Simulation summary

Crystal; System; Theory; Remark; Δ(E_CBM − E_F) at the top interface relative to the stoichiometric termination [eV]
short-circuited TiN(111)/Al0.67Sc0.33N(0001)/TiN(111) capacitor with a wurtzite film and Ti-terminated electrodes; 8 cation planes thick, ordered alloy with zigzag chains of the rarer cation, rock-salt TiN strained to fit the film, abrupt single-domain model, with Sc in place of all the outermost cations at its top interface, polarized toward the top interface; TASK on r2SCAN+rVV10 geometries; "not checked against measurements; the electrode is strained by up to 5.6%"; -0.31
(001)-oriented polar orthorhombic HfO2 (space group Pca2_1) between short-circuited (110)-oriented molybdenum electrodes; 8 cation planes thick, bcc Mo strained to fit the film, abrupt single-domain model, polarization counted from cubic fluorite, with 1/2 O added and 1/2 H added for each outermost cation at its top interface, polarized away from the top interface; TASK on r2SCAN+rVV10 geometries; not checked against measurements; 0.07